formula  space group  system  method  result  experiment
Sn6AgPd  R-3, rhombohedral  -  r2SCAN  crystal density 7.681 g/cm³; mean nearest-neighbor separation 2.700 angstrom; lattice constant a 6.630 angstrom; lattice parameter c 15.79 angstrom; mean distance between the palladium site and the 6 closest atoms 2.679 angstrom  -
Sb2Ga2SSe5  Cm, monoclinic  -  rev-vdW-DF2  crystal density 5.476 g/cm³; mean nearest-neighbor separation 2.622 angstrom; lattice constant a 19.72 angstrom; cell parameter along the b axis 3.783 angstrom; lattice parameter c 6.898 angstrom; lattice parameter β (conventional cell) 107.4 °  -
In3Au3Ni3Co  P3m1, trigonal  -  r2SCAN  crystal density 11.57 g/cm³; mean nearest-neighbor separation 2.575 angstrom; lattice constant a 4.291 angstrom; lattice parameter c 10.53 angstrom; mean distance between the cobalt site and the 11 closest atoms 2.711 angstrom  -
Sn2STe  Amm2, orthorhombic  -  r2SCAN+rVV10  crystal density 5.886 g/cm³; mean nearest-neighbor separation 2.730 angstrom; lattice constant a 4.336 angstrom; cell parameter along the b axis 4.346 angstrom; lattice parameter c 11.89 angstrom; average distance from the Sn site to its first coordination shell 2.965 angstrom  -
TeO2 (tellurium(IV) oxide)  P42/mbc, tetragonal  -  HSE06+D3  crystal density 5.460 g/cm³; mean nearest-neighbor separation 1.861 angstrom; lattice constant a 8.532 angstrom; lattice parameter c 5.334 angstrom; mean distance between the tellurium site and the 3 closest atoms 1.893 angstrom  TeO2 (tetragonal, P41212): density = 6.018 g/cm³ (298 K, X-ray density)
Ga7P6Sb  R3m, rhombohedral  -  r2SCAN  crystal density 4.420 g/cm³; mean nearest-neighbor separation 2.373 angstrom; lattice constant a 3.920 angstrom; lattice parameter c 67.40 angstrom; mean distance between the gallium site and the 4 closest atoms 2.404 angstrom  -
Cd8S3Se4Te  P4/mmm  -  r2SCAN  crystal density 6.543 g/cm³; mean nearest-neighbor separation 2.747 angstrom; lattice constant a 4.017 angstrom; lattice parameter c 22.63 angstrom; mean distance between the cadmium site and the 6 closest atoms 2.837 angstrom  -
SnCo2Mn  Fm-3m, cubic  +1% uniaxial strain along [110]  PBEsol  crystal density 9.388 g/cm³; mean nearest-neighbor separation 2.549 angstrom; shortest center-to-vertex distance in the Mn coordination polyhedron 2.548 angstrom; longest Mn bond length in the first coordination shell 2.569 angstrom; average lateral strain -0.294 %  -
TiRh7  Fm-3m  -1% biaxial strain in the (110) plane  r2SCAN  crystal density 11.71 g/cm³; mean nearest-neighbor separation 2.666 angstrom; shortest center-to-vertex distance in the Ti coordination polyhedron 2.666 angstrom; longest Ti bond length in the first coordination shell 2.710 angstrom; lattice strain Δd/d0 of the (110) planes 0.621 %  -
SnZr2Se6  C2/m, monoclinic  -  r2SCAN+rVV10  crystal density 5.362 g/cm³; mean nearest-neighbor separation 2.672 angstrom; lattice constant a 16.92 angstrom; cell parameter along the b axis 3.800 angstrom; lattice parameter c 7.694 angstrom; lattice parameter β (conventional cell) 104.1 °  -
ScLuSi  I4/mmm, tetragonal  -  PBEsol  crystal density 6.523 g/cm³; mean nearest-neighbor separation 2.850 angstrom; lattice constant a 4.107 angstrom; lattice parameter c 14.97 angstrom; mean distance between the lutetium site and the 5 closest atoms 2.961 angstrom  -
BiMn3  Cmcm, orthorhombic  -  r2SCAN  crystal density 7.966 g/cm³; mean nearest-neighbor separation 2.813 angstrom; lattice constant a 4.167 angstrom; cell parameter along the b axis 17.93 angstrom; lattice parameter c 4.171 angstrom; mean distance between the bismuth site and the 9 closest atoms 2.982 angstrom  -
Sn3Ta2Te10  P-3m1, trigonal  -  r2SCAN+D3(BJ)  crystal density 7.240 g/cm³; mean nearest-neighbor separation 2.884 angstrom; lattice constant a 3.960 angstrom; lattice parameter c 33.67 angstrom; mean distance between the tellurium site and the 3 closest atoms 2.884 angstrom  -
WP (tungsten monophosphide)  P63/mmc, hexagonal  -  r2SCAN  crystal density 12.26 g/cm³; mean nearest-neighbor separation 2.457 angstrom; lattice constant a 3.116 angstrom; lattice parameter c 13.83 angstrom; mean distance between the phosphorus site and the 6 closest atoms 2.497 angstrom  WP (Pnma): density = 12.4 g/cm³
VAgS2  P63/mmc, hexagonal  -  PBEsol  crystal density 5.653 g/cm³; mean nearest-neighbor separation 2.342 angstrom; lattice constant a 3.130 angstrom; lattice parameter c 15.44 angstrom; mean distance between the vanadium site and the 6 closest atoms 2.324 angstrom  -
CdSrPBr  R3m  -  r2SCAN  crystal density 4.431 g/cm³; mean nearest-neighbor separation 2.834 angstrom; lattice constant a 4.327 angstrom; lattice parameter c 21.56 angstrom; mean distance between the cadmium site and the 6 closest atoms 3.072 angstrom  -